DFT results

r²SCAN+rVV10 predicts that LaMoO4 (No. 141) has a maximum local spin moment of 0.506 μB.
TM gives the PdGeBi(100) surface (No. 12) (17.5 Å film) a density of states within about 0.2 eV of the Fermi energy of 0.394 states/eV per atom.
OFR2 predicts that TaW2Mo8 (No. 12) has a density of states within about 0.4 eV of the Fermi energy of 0.543 states/eV per atom.
MACE-MPA-0+D3(BJ) (machine-learned potential) gives arsenic substituting for selenium in Ag3TeSe3Br (No. 160) (1 in 12) a substitution energy E_sub of 0.7 eV.
GGA-PBEsol predicts that a neutral tin antisite on the selenium site in NaCl-type tin selenide (32-atom cell, Sn-rich) has a defect formation enthalpy ΔHf of 0.8 eV.
r²SCAN+D3(BJ) gives an isolated sheet of orthorhombic silicon diphosphide (No. 62) (1 layer) an electron affinity (EA) of 4.1 eV.
r²SCAN+D3(BJ)-ATM gives the Y6In2N(111) surface (No. 225) (5.5 Å film) a density of states within about 0.2 eV of the Fermi energy of 1.202 states/eV per atom.
r²SCAN+SOC predicts that BaAg3Sb2 (No. 12) has a density of states within about 0.4 eV of the Fermi energy of 0.221 states/eV per atom.
GGA-PBEsol predicts that selenium substituting for gallium (site 1 of 2) in hexagonal gallium(III) sulfide (1 in 12) has a calculated largest gap near EF of 1.005 eV and a calculated energy gap between occupied and unoccupied states of 0.068 eV. In experiments on undoped Ga2S3 (Cc), the band gap is 3.2 eV.
GW (G0W0 from r²SCAN) gives silicon substituting for vanadium in B-vanadium pentoxide (No. 15) (1 in 8) a calculated largest gap near EF of 1.863 eV and a calculated energy gap between occupied and unoccupied states of 1.863 eV. Experiment gives undoped V2O5 (orthorhombic, Pmmn) a band gap of 2.24 eV (semiconducting state, below transition temperature).
mBEEF predicts that gallium substituting for zinc (site 1 of 2) in Au10Zn2Bi (No. 2) (1 in 4) (remark: doubtful: it includes the strain energy of another functional's geometry) has a substitution energy E_sub of 0.0 eV.
r²SCAN gives a thin (10-11)-oriented layer of Ti3In2 (about 8 Å thick ({411} on the underlying cubic axes), with Al for the outermost In) a density of states within about 0.2 eV of the Fermi energy of 0.653 states/eV per atom, a spin polarisation near the Fermi level of -5.45 % and a maximum local spin moment of 0.912 μB.
OFR2 predicts that nickel substituting for platinum in Pt3In2 (No. 194) (1 in 24) (remark: doubtful: it includes the strain energy of another functional's geometry) has a substitution energy E_sub of 0.6 eV.
GGA-PBEsol gives Cs2HfCl4Br2 (C2/m) a lowest zone-center optical phonon frequency (negative if imaginary) of 33.15 cm^-1.
HSE predicts that niobium substituting for titanium in K2TiBr4I2 (No. 12) (1 in 4) (remark: doubtful) has a calculated largest gap near EF of 1.507 eV.
HSE predicts that the HfNbSn(100) surface (No. 139) (8.0 Å film) has a density of states within about 0.2 eV of the Fermi energy of 0.889 states/eV per atom.
HSE gives Ti7Ni3 (No. 186) a density of states within about 0.4 eV of the Fermi energy of 0.852 states/eV per atom.
r²SCAN predicts that the Tl2CdGeS4(001) surface (No. 121) (9.7 Å film) (remark: doubtful) has a workfunction of 5.6 eV.
PET-OMat-S (machine-learned potential) gives selenium substituting for copper in chalcopyrite CuBS2 (1 in 8) a substitution energy E_sub of 3.5 eV.
GGA-PBEsol gives the (10-10) surface of Ti2Sn (P63/mmc) (12.2 Å film) a calculated bandgap energy of 0.0 eV.
PET-OMAD-S (machine-learned potential) gives In3AlSb4 (No. 38) a V/N of 33 Å3/atom.
r²SCAN+SOC gives sulfur substituting for nitrogen (next to 3 Mo and 2 Zr) in ZrMoN2 (No. 187) (1 in 16) a substitution energy E_sub of 0.8 eV.
r²SCAN+D4 predicts that C substituting for O in akimotoite (MgSiO3) (R-3) (1 in 42) (remark: doubtful: the cell isn't fully relaxed) has a total spin magnetic moment of the cell of 2 μB and a maximum local spin moment of 0.975 μB.
HSE gives the Pd3In(0001) surface (No. 194) (11.3 Å film) (remark: doubtful: it includes the strain energy of another functional's geometry) a surface energy σ of 1.2 J/m².
GGA-PBEsol gives the Au6AgIn2(100) surface (No. 136) (4.4 Å film) a surface energy σ of 1.0 J/m².
PET-OMAD-S (machine-learned potential) predicts that a neutral Pb vacancy in Tl2PbHfSe4 (C2/c) (32-atom cell, from the pure elements) has a defect formation enthalpy ΔHf of 2.0 eV.
r²SCAN+SOC gives HfZrC2 (No. 164) a density of states within about 0.4 eV of the Fermi energy of 0.131 states/eV per atom.
r²SCAN+rVV10 predicts that a neutral vacancy on the copper sublattice in Cu3SbSe4 (No. 215) (32-atom cell, from the pure elements) has a defect formation enthalpy ΔHf of 0.6 eV.
RS-DDH gives Ga substituting for Mo in scheelite-type BaMoO4 (I41/a) (1 in 8) a calculated largest gap near EF of 2.657 eV, a calculated energy gap between occupied and unoccupied states of 1.727 eV, a total spin magnetic moment of the cell of 3 μB and a maximum local spin moment of 0.653 μB. In the lab, undoped BaMoO4 (scheelite, I41/a) shows an optical gap of 4.3 eV (powder, solid-state synthesis at 900 C, crystallite size 154 nm, UV-Vis absorption).
HSE predicts that a neutral vacancy on the tin sublattice in CsSnSb (No. 12) (36-atom cell, from the pure elements) (remark: doubtful: it includes the strain energy of another functional's geometry) has a defect formation enthalpy ΔHf of 1.0 eV.
MS0 gives Sb2TaVO8 (No. 8) (remark: doubtful: the cell and its end members may not have kept one structure) a SbVO4–SbTaO4 mixing energy (Cmc21 endmembers as reference) of 7.827 meV/atom.
HSE predicts that the (11-20) surface of V2S3 (R-3c) (8.4 Å film) (remark: doubtful) has a calculated bandgap energy of 0.6 eV.